DFT results

compound & space group & method & remark & volume per atom [Å³ per atom] \\
\hline
CuHg2AlSe4 & I-4 & HSE06 hybrid DFT & - & 25.4 \\
IrPt3 & P4/mmm & DFT-LDA & - & 14.5 \\
BaScTe3 & C2/m & PET-OMat-S (machine-learned potential) & doubtful: it relaxed to a cell whose proportions differ from the given one's by over 8% & 39.4 \\
CaCdBr2 & R-3m & HSE06 hybrid DFT & - & 46.5 \\